single Cs atom on free-standing ML 1T-PtS₂ with a top-bottom S vacancy pair at the shortest possible separation, at the transition state for passing through
functional: r²SCAN+rVV10
sheet deformation energy: 4.69 eV

single Mg atom on freestanding 1H-WSe₂ monolayer with two adjacent Se vacancies in the top Se layer, at the transition state for passing through
functional: r²SCAN+rVV10
sheet deformation energy: 4.90 eV